Computed values

As measured, unstrained GaInO3 (β-Ga2O3 type, C2/m) has a band gap of 3.3 eV (approximate). HSE06@PBE gives rhombohedral GaInO3 (space group R-3) (biaxial ε∥ = -1.2%, (0001) plane) a theoretical lowest direct band-gap energy E_dir of 3.546 eV.